Simulation summary

With HSE06 hybrid DFT, we obtain for KGe2SiP3 [Pmc21] a calculated energy gap of 2.20 eV.